{"formula": "L12 Pd3Sn", "sg": "Pm-3m", "case": "+0.5% uniaxial strain along [111]", "xc": "rev-vdW-DF2", "strain energy [meV per atom]": 0.241, "longitudinal stress in uniaxial tension (+) or compression (−) [GPa]": 0.982}